First-principles data

## cubic Hf3N4 [I-43d], Bi substituting for Hf, 1 in 12
GGA-PBEsol results
energy of substitution: 7.88 eV

## AgHg2BSe4 [I-4, no. 82], Au on the Ag site, site fraction 1/4
LDA results
remark: doubtful: it includes the strain energy of another functional's geometry
energy of substitution: 0.43 eV

## MgAg2Zn [Fm-3m, no. 225], Ga on the Mg site, site fraction 1/8
SOGGA results
remark: doubtful: it includes the strain energy of another functional's geometry
energy of substitution: 0.39 eV

## Ta3Sn [Pm-3n], Bi substituting for Ta, 1 in 24
GGA-PBEsol results
energy of substitution: 1.70 eV

## Cu2HgSnSTe3 [Cm, no. 8], Cd on the Hg site, site fraction 1/4
r²SCAN results
energy of substitution: -0.76 eV

## Cd3Hg2Se5 [Cm], P substituting for Se (site 3 of 5), 1 in 15
r²SCAN+D3(BJ)-ATM results
energy of substitution: 2.01 eV

## D022 VAl3 [I4/mmm], Bi substituting for Al (site 1 of 2), 1 in 27
r²SCAN+SOC results
remark: doubtful: it includes the strain energy of another functional's geometry
energy of substitution: 3.56 eV

## RhCu2Al3 [P4/mmm], Ge substituting for Al (next to 6 Al, 4 Cu and 4 Rh), 1 in 12
r²SCAN results
energy of substitution: 1.70 eV

## CuGeAsS [R3m], Ga substituting for Ge, 1 in 13
r²SCAN results
energy of substitution: -0.93 eV

## Ca2CdBi2 [Cmc2_1, no. 36], Hg on the Cd site, site fraction 1/6
SG4 results
remark: doubtful: it includes the strain energy of another functional's geometry
energy of substitution: 0.09 eV

## TaSn4S7Se3 [P3m1, no. 156], In on the Sn site (site 3 of 4), site fraction 1/12
r²SCAN+SOC results
remark: doubtful: it includes the strain energy of another functional's geometry
energy of substitution: 0.13 eV

## Pb3SnSe2Te2 [P4mm, no. 99], Sb on the Sn site, site fraction 1/4
MACE-MPA-0 (machine-learned potential) results
remark: doubtful: it includes the strain energy of another functional's geometry
energy of substitution: 0.64 eV

## AlB2-type MnB2 [P6/mmm], Mg substituting for Mn, 1 in 8
r²SCAN results
remark: doubtful
energy of substitution: 0.99 eV

## Cs2ZrBr5I [I4mm, no. 107], Rb on the Cs site, site fraction 1/8
GGA-PBEsol results
energy of substitution: 0.27 eV

## BiSbTe [Pnma, no. 62], Si on the Sb site, site fraction 1/8
r²SCAN+D3(BJ)-ATM+SOC results
energy of substitution: 1.19 eV

## Mg3N2 [P63/mmc], C substituting for N (5-fold site), 1 in 28
LDA results
remark: doubtful: it includes the strain energy of another functional's geometry
energy of substitution: 5.51 eV

## Ti2GaN MAX phase, Ag on the Ti site, site fraction 1/16
r²SCAN results
energy of substitution: 3.49 eV

## W3P [C2, no. 5], As on the P site, site fraction 1/8
r²SCAN results
energy of substitution: 1.62 eV

## HfZrCN [P4mm, no. 99], Nb on the Zr site (next to 2 C and 4 N), site fraction 1/12
r²SCAN results
energy of substitution: 1.43 eV

## Sc5Si6 [P2/m], Hf substituting for Sc (site 2 of 3), 1 in 20
GGA-PBEsol results
energy of substitution: 0.10 eV

## Fr3Bi [Fm-3m, no. 225], Ge on the Bi site, site fraction 1/8
PET-MAD-S 1.6 (machine-learned potential) results
energy of substitution: 2.06 eV

## stannite Cu2ZnSiTe4 [I-42m], Rh substituting for Cu, 1 in 10
TM results
remark: doubtful: it includes the strain energy of another functional's geometry
energy of substitution: 1.14 eV

## HfNb2N3 [P-6m2, no. 187], H on the N site (site 1 of 3), site fraction 1/24
HSE results
energy of substitution: 3.02 eV

## TiO2-II [Pbcn], Gd substituting for Ti, 1 in 8
HSE results
remark: doubtful: it includes the strain energy of another functional's geometry
energy of substitution: 2.94 eV

## Mn3Al10 [P63/mmc], Re substituting for Mn, 1 in 6
GGA-PBEsol results
energy of substitution: 0.15 eV

## A15 Mo3Si, Pb on the Si site, site fraction 1/8
GGA-PBEsol results
energy of substitution: 3.38 eV

## NbCo2 [Fd-3m, no. 227], In on the Nb site, site fraction 1/8
MS-B86bl results
remark: doubtful: it includes the strain energy of another functional's geometry
energy of substitution: 0.33 eV

## Mg2MnIr5B2 [P4/mbm, no. 127], Pd on the Ir site (4-fold site), site fraction 1/20
r²SCAN results
remark: not the ground state
energy of substitution: 0.36 eV

## ZrTa4C5 [I4/mmm, no. 139], W on the Ta site (site 2 of 2), site fraction 1/20
GGA-PBEsol results
energy of substitution: 1.72 eV

## SrTi4O8 [R-3m, no. 166], La on the Sr site, site fraction 1/4
r²SCAN results
energy of substitution: -0.38 eV

## Pd2InGa [P4/mmm, no. 123], Cd on the In site, site fraction 1/8
PET-OMat-S (machine-learned potential) results
energy of substitution: -0.02 eV

## ScHf3Al8 [P3m1, no. 156], Sn on the Al site (site 3 of 4), site fraction 1/24
HSE results
energy of substitution: 0.91 eV